Simulation summary

| formula | system | theory | remark | highest hydrogen mode frequency, harmonic [cm⁻¹] | net charge on H by Bader partitioning [e] |
|---|---|---|---|---|---|
| one hydrogen atom at an oxygen vacancy site in amorphous InGaZnO4 with a low density of 5.24 g/cm³ | q = +1, d(H–Ga) = 1.65 Å, d(H–Zn) = 1.74 Å, d_min(H···O) = 2.40 Å | r2SCAN meta-GGA | a learned potential made the glass; this method's wavenumbers just missed their lab check | 1700 | -0.44 |
| substitutional H on an O site in amorphous indium gallium oxide (In/Ga = 1/1) | q = +1, d(H–Ga) = 1.56 Å, d(H–In) = 2.05 Å, d_min(H···O) = 2.37 Å | r2SCAN meta-GGA | a learned potential made the glass; this method's wavenumbers just missed their lab check | 1991 | -0.44 |
| substitutional H on an O site in amorphous gallium zinc oxide (Ga/Zn = 5/1) | charge +1, H coordinated by 2 Ga (1.55 Å, 2.13 Å), nearest-neighbour O of H at 2.48 Å | r2SCAN meta-GGA | a learned potential made the glass; this method's wavenumbers just missed their lab check | 1949 | -0.39 |
| amorphous indium gallium zinc oxide (In:Ga:Zn = 4:1:1 in atomic ratio) with interstitial hydrogen | q = -1, d(H–Zn) = 1.66 Å, d(H–In) = 2.07 Å, d_min(H···O) = 2.55 Å | r2SCAN meta-GGA | a learned potential made the glass; this method's wavenumbers just missed their lab check | 1417 | -0.45 |